Simulation summary

| Crystal | Space group | System | Method | Remark | Calculated bandgap energy [eV] |
|---|---|---|---|---|---|
| Ag1 S1 Sc1 Se2 Sr1 | Cmcm, no. 63 | - | PBEsol | - | 0.9 |
| (11-20) Lu1 Na1 Se2 surface | R-3m, no. 166 | film 8.0 angstroms in thickness | PBEsol | - | 2.2 |
| Zr10ZnCdPb6 | P-31m | - | HSE12s | - | 0.0 |
| F8 Si1 Zn2 | C2/m, no. 12 | - | HISS | - | 8.3 |
| Ag3Cu2 | P4mm | (110) surface, 8.1 Å film | r²SCAN | - | 0.0 |
| (100) lithium orthoniobate surface | I4/mmm, no. 139 | film 10.2 angstroms in thickness | HISS+SOC | - | 3.7 |
| (110) Ba5 Ga1 Zn4 surface | P4/mmm, no. 123 | film 11.3 angstroms in thickness | HISS | - | 0.0 |
| BaPdZnSb2 | P4/nmm | - | HSE06 | - | 0.0 |
| LaBi3 | I4/mmm | (100) surface, 9.4 Å film | HSE06 | - | 0.0 |
| (10-10) Mg3 Pd2 Rh1 Y3 surface | P-62m, no. 189 | film 6.3 angstroms in thickness | optPBE-vdW | - | 0.0 |
| AgBi3O4Br2 | Amm2 | (110) surface, 3.9 Å film | HSE12 | - | 3.7 |
| W2Mo2RuRhCo10 | Imm2 | - | PBEsol | - | 0.0 |
| CrIrNi | P21/m | (010) surface, 6.2 Å film | HSE06 | - | 0.0 |
| As1 Cs1 P1 Ru2 | Cmcm, no. 63 | - | r²SCAN | - | 0.0 |
| Ta3Ru2Al | P4/mmm | (110) surface, 4.2 Å film | HSE12s+SOC | - | 0.0 |
| (100) Hf1 Si1 Ta1 surface | P4/nmm, no. 129 | film 9.5 angstroms in thickness | LDA | - | 0.0 |
| Ag8 As2 Sb1 | C2/m, no. 12 | - | HSE06 | - | 0.0 |
| (11-20) Ag1 Ca1 Pd1 Zn1 surface | R3m, no. 160 | film 6.6 angstroms in thickness | HSE06 | - | 0.0 |
| (001) Ru5 Sc6 Sn1 surface | Immm, no. 71 | film 20.3 angstroms in thickness | r²SCAN | - | 0.0 |
| (311) L12 ScRh$_{3}$ surface | - | film 7.0 angstroms in thickness | vdW-DF2 | - | 0.0 |
| (110) Mn2 O8 Sn1 Sr2 surface | C2/m, no. 12 | film 15.5 angstroms in thickness | HSE06 | - | 2.9 |
| B3 W4 | C2/m, no. 12 | - | HSE06 | - | 0.0 |
| Cl3 Cr1 Rb1 | C2/c, no. 15 | - | r²SCAN | not the ground state | 1.1 |
| (101) H2 Ra2 Te1 surface | I4/mmm, no. 139 | film 4.2 angstroms in thickness | HSE06 | - | 2.7 |